Computed values

Zn2Si2As3Sb (space group C2) was studied in PBEsol, where its me* equals 0.08 m_e.